Simulation summary

2H-MoS2, chlorine incorporated on the sulfur sublattice (Cl_S), total spin moment of 0 μB in the +1 charge state and 1 μB in the 0 charge state | DD-r2SCAN | E(+/0) - E_VBM: 0.83 eV | E_CBM - E(+/0): 0.53 eV
zircon-type ZrSiO4, boron incorporated on the silicon sublattice (B_Si) | HSE (remark: the host's gap may be too narrow; not checked against measurements) | E(+/-) - E_VBM: 1.15 eV | E_CBM - E(+/-): 5.31 eV
diamond cubic Si, complex formed by substitutional bismuth and the nitrogen interstitial (Bi_Si–N_i), minimum-energy configuration at every charge state | DD-r2SCAN | E(+/0) - E_VBM: 0.34 eV | shift per unit pressure of the (+1/0) defect level measured from the valence band edge, ET − EV: 4 meV/GPa | pressure coefficient of the energy separation from the (+1/0) level up to the CBM: -21 meV/GPa
an extra Ir atom in organosilicate glass (SiCOH) with one methyl group to three Si, mean over cells' lowest sites | HSE06 on r2SCAN geometries (remark: not checked against measurements; the glass is a bond-switching model) | E(2+/+) - E_VBM: 0.64 eV | E(+/0) - E_VBM: 3.11 eV | E(0/-) - E_VBM: 4.71 eV
cubic ordered ZnSe0.25S0.75 [P-43m], aluminum incorporated on the zinc sublattice (Al_Zn), alloy with ordered site occupancies | HSE06 + a hydrogenic model with r2SCAN's band mass (remark: the host's gap may be too narrow; this method missed its lab check) | E(+/0) - E_VBM: 3.00 eV | E_CBM - E(+/0): 0.03 eV
w-AlN, complex formed by gallium incorporated on the aluminum sublattice and a nitrogen monovacancy (Ga_Al–V_N), spin magnetic moments of 0 and 1 μB in charge states -1 and -2, respectively, metastable in charge state -1 | DD-r2SCAN | E(-/2-) - E_VBM: 5.63 eV | E_CBM - E(-/2-): 1.02 eV
4H-SiC [P63mc], complex formed by a carbon-on-silicon antisite defect and a silicon monovacancy (C_Si–V_Si), Si(h) and Si(k) sites, total magnetization 2 μ_B (q = -2) and 1 μ_B (q = -3) | HSE (remark: the spin is unsure) | E(2-/3-) - E_VBM: 2.76 eV | E_CBM - E(2-/3-): 0.38 eV
tetragonal ordered In0.5Al0.5P [P-4m2], sodium incorporated on the aluminum sublattice (Na_Al) | DD-RSH-CAM | E(0/-) - E_VBM: 0.38 eV | E_CBM - E(0/-): 2.00 eV | E(-/2-) - E_VBM: 0.75 eV | E_CBM - E(-/2-): 1.62 eV
beta-Si3N4 [P63/m], Ge on Si's site next to Hf on Si's site, net spin 1 μB at charge -1 and 0 μB at charge -2, in a metastable form at charge -2 | HISS (remark: one charge is never the lowest (negative U); this method missed its lab check) | E(-/2-) - E_VBM: 5.72 eV | E_CBM - E(-/2-): 0.90 eV
GaAl3P4 [P-43m], Rh on Ga's site, an ordered alloy | DD-RSH-CAM (remark: less sure for a partly filled d or f shell) | E(+/0) - E_VBM: 0.80 eV | E_CBM - E(+/0): 1.67 eV | E(0/-) - E_VBM: 1.14 eV | E_CBM - E(0/-): 1.32 eV
GaAl7N8 [Cm], C on N's site, an ordered alloy, on the 2a site with 3 Al + 1 Ga neighbours at a mean 1.91 Å | r2SCAN with HSE06 band edges (remark: a charge may not be stable; an unsure finite-size correction; may be too deep; the host's gap may be too narrow; this method missed its lab check) | E(3+/2+) - E_VBM: 0.02 eV | E_CBM - E(3+/2+): 5.21 eV
cubic Sc2O3 [Ia-3], interstitial Ni | DD-RSH-CAM (remark: a lower state may be missing; less sure for a partly filled d or f shell; a charge may not be stable; the carriers may be the host's own; the host's gap may be too wide; this method missed its lab check) | E(4+/3+) - E_VBM: 0.24 eV | E_CBM - E(4+/3+): 7.03 eV
monoclinic ZrO2, tantalum incorporated on the zirconium sublattice (Ta_Zr), total spin moment of 0 μB in the +1 charge state and 1 μB in the 0 charge state | r²SCAN (remark: this method missed its lab check) | E(+/0) - E_VBM: 3.87 eV | E_CBM - E(+/0): 0.28 eV
normal spinel MgAl2O4, ruthenium incorporated on the magnesium sublattice (Ru_Mg) | r2SCAN with HSE06 band edges (remark: less sure for a partly filled d or f shell; a charge may not be stable; an unsure finite-size correction; the carriers may be the host's own; the host's gap may be too narrow) | E(4+/3+) - E_VBM: 0.09 eV | E_CBM - E(4+/3+): 7.09 eV
inverse spinel Zn2SnO4 [P4122], sodium incorporated on the tin sublattice (Na_Sn) | r2SCAN with HSE06 band edges (remark: a charge may not be stable; the host's gap may be too narrow; the carriers probably lie mostly on the host's atoms) | E(0/-) - E_VBM: 1.63 eV | E_CBM - E(0/-): 1.64 eV | E(-/2-) - E_VBM: 1.73 eV | E_CBM - E(-/2-): 1.54 eV
cubic ZnSe, germanium incorporated on the selenium sublattice (Ge_Se) | r2SCAN with HSE06 band edges (remark: a charge may not be stable; an unsure finite-size correction; may be too deep; the host's gap may be too narrow) | E(4+/2+) - E_VBM: 0.15 eV | E_CBM - E(4+/2+): 2.27 eV
orthorhombic Si2CN4 [Aea2], chromium interstitial (Cr_i) | DD-RSH-CAM (remark: a lower state may be missing; less sure for a partly filled d or f shell; the carriers may be the host's own; a charge may not be stable; this method missed its lab check) | E(2-/4-) - E_VBM: 6.75 eV | E_CBM - E(2-/4-): 0.71 eV
orthorhombic ordered Mg0.5Zn0.5O [Pmc21], silicon incorporated on the oxygen sublattice (Si_O), ordered alloy, 2a site coordinated by 2 Mg and 2 Zn at an average distance of 1.98 Å | r2SCAN with HSE06 band edges (remark: an unsure finite-size correction; a charge may not be stable; the host's gap may be too narrow) | E(3+/2+) - E_VBM: 2.66 eV | E_CBM - E(3+/2+): 1.20 eV
tetragonal SrTiO3 [I4/mcm], vanadium (V, which isn't a vacancy) on Ti's site, net spin 1 μB at charge 0 and 2 μB at charge -1 | DD-r2SCAN (remark: depends on the cell's size; may include a distortion of the host itself) | E(0/-) - E_VBM: 2.65 eV | E_CBM - E(0/-): 1.10 eV
cubic ordered In0.25Al0.75As [P-43m], tungsten interstitial (W_i), alloy with ordered site occupancies | HSE (remark: a lower state may be missing; spin-orbit coupling matters here, and is left out; less sure for a partly filled d or f shell; a charge may not be stable; this method missed its lab check) | E(3+/2+) - E_VBM: 0.13 eV | E_CBM - E(3+/2+): 2.02 eV
tetragonal BaTiO3, platinum interstitial (Pt_i) | HSE (remark: the perfect host is probably unstable at 0 K; a lower state may be missing; spin-orbit coupling matters here, and is left out; less sure for a partly filled d or f shell; the host's gap is unsure; this method missed its lab check) | E(3+/2+) - E_VBM: 0.50 eV | E_CBM - E(3+/2+): 2.85 eV
A-La2O3, complex formed by hafnium incorporated on the lanthanum sublattice and strontium incorporated on the lanthanum sublattice (Hf_La–Sr_La), minimum-energy configuration at every charge state | DD-r2SCAN (remark: not checked against measurements) | E(0/-) - E_VBM: 5.31 eV | shift per unit pressure of the (0/-1) defect level measured from the valence band edge, ET − EV: 18 meV/GPa | pressure coefficient of the energy separation from the (0/-1) level up to the CBM: -15 meV/GPa
Ta_Se in free-standing monolayer 2H-WSe2 | rev-vdW-DF2 (remark: such values missed their lab check) | E(+/0) - E_VBM: 0.87 eV | E_CBM - E(+/0): 0.73 eV | (+1/0) transition level referenced to vacuum: -4.45 eV | E(0/-) - E_VBM: 1.56 eV | E_CBM - E(0/-): 0.04 eV | (0/-1) transition level referenced to vacuum: -3.76 eV
HfZrO4 [Pc], La on Zr's site next to a vacancy of O, on the O site with 1 Hf + 2 Zr neighbours at a mean 2.11 Å, net spin 0 μB at charge -1 and 1 μB at charge -2 | r²SCAN (remark: one charge is never the lowest (negative U); this method missed its lab check) | E(-/2-) - E_VBM: 4.39 eV | E_CBM - E(-/2-): 0.07 eV
Ti_S in free-standing monolayer 1T-HfS2 | rev-vdW-DF2 (remark: its spin or shape changed in this method; such values missed their lab check) | E(-/2-) - E_VBM: 1.79 eV | E_CBM - E(-/2-): -0.57 eV | (-1/-2) transition level referenced to vacuum: -4.73 eV
tetragonal GeO2, complex formed by antimony incorporated on the germanium sublattice and an oxygen monovacancy (Sb_Ge–V_O), minimum-energy configuration at every charge state | HSE (remark: the pair may not be bound; not checked against measurements) | E(3+/+) - E_VBM: 1.22 eV | shift per unit pressure of the (+3/+1) defect level measured from the valence band edge, ET − EV: -11 meV/GPa | pressure coefficient of the energy separation from the (+3/+1) level up to the CBM: 64 meV/GPa
cubic Y2O3 [Ia-3], vacancy of Y, on the Y site with 6 O neighbours at a mean 2.28 Å, net spin 0 μB at charge -1 and 1 μB at charge -2, in a metastable form at charge -1 | HSE (remark: one charge is never the lowest (negative U); a lower electronic state was found; one charge would lose its carrier to a band; the host itself traps this carrier about as well) | E(-/2-) - E_VBM: -0.08 eV | E_CBM - E(-/2-): 5.74 eV
baddeleyite-type HfO2, complex formed by silicon incorporated on the hafnium sublattice and tungsten incorporated on the hafnium sublattice (Si_Hf–W_Hf), spin magnetic moments of 1 and 2 μB in charge states +1 and 0, respectively, metastable in charge state 0 | r²SCAN (remark: this method missed its lab check) | E(+/0) - E_VBM: 3.30 eV | E_CBM - E(+/0): 1.28 eV
B1 PbSe, chlorine incorporated on the selenium sublattice (Cl_Se) | r2SCAN+rVV10 with HSE06 band edges + a hydrogenic model with r2SCAN's band mass (remark: spin-orbit coupling matters here, and is left out; this method missed its lab check) | E(+/0) - E_VBM: 0.72 eV | E_CBM - E(+/0): 0.00 eV
rhombohedral LaAlO3, magnesium incorporated on the aluminum sublattice (Mg_Al), total spin moment of 2 μB in the +1 charge state and 1 μB in the 0 charge state | DD-r2SCAN | E(+/0) - E_VBM: 0.64 eV | E_CBM - E(+/0): 5.61 eV
Dy2O3 [Ia-3], interstitial Co | DD-RSH-CAM (remark: a lower state may be missing; less sure for a partly filled d or f shell; an unsure finite-size correction; the carriers may be the host's own; a charge may not be stable; the host's gap may be too wide; this method missed its lab check) | E(5+/3+) - E_VBM: 0.82 eV | E_CBM - E(5+/3+): 5.90 eV
cubic ordered Mg0.75Cd0.25Te [P-43m], bismuth incorporated on the tellurium sublattice (Bi_Te), alloy with ordered site occupancies | DD-RSH-CAM (remark: spin-orbit coupling matters here, and is left out; this method missed its lab check) | E(3+/2+) - E_VBM: 0.41 eV | E_CBM - E(3+/2+): 2.94 eV | E(0/-) - E_VBM: 1.43 eV | E_CBM - E(0/-): 1.93 eV